Calculated properties

Pt5TlAs in P4/mmm by HSE06 + spin-orbit coupling -> σ_aa/τ at zero doping and T = 300 K 150 ×10¹⁸ per Ω m s, σ_aa/τ at zero doping and T = 600 K 150 ×10¹⁸ per Ω m s, σ_aa/τ at zero doping and T = 900 K 160 ×10¹⁸ per Ω m s, undoped electrical conductivity over relaxation time along the c axis at room temperature 250 ×10¹⁸ per Ω m s, undoped electrical conductivity over relaxation time along the c axis at 600 K 250 ×10¹⁸ per Ω m s, undoped electrical conductivity over relaxation time along the c axis at 900 K 250 ×10¹⁸ per Ω m s
tetragonal AgZn2BO4 in No. 121 by r2SCAN + spin-orbit coupling (remark: The undoped crystal's own electrons and holes change the coefficient by 10 μV/K or more up to 10¹⁹ per cm³ at 900 K, and the second set's often at heavier doping and lower temperature too. Those values hang on the gap, and on giving electrons and holes the same relaxation time. r2SCAN usually makes a gap too narrow. HSE06 gives these bands a gap of 2.09 eV) -> σ_aa/τ at zero doping and T = 600 K 0.0014 ×10¹⁸ per Ω m s, σ_aa/τ at zero doping and T = 900 K 0.049 ×10¹⁸ per Ω m s, undoped electrical conductivity over relaxation time along the c axis at 600 K 0.0011 ×10¹⁸ per Ω m s, undoped electrical conductivity over relaxation time along the c axis at 900 K 0.039 ×10¹⁸ per Ω m s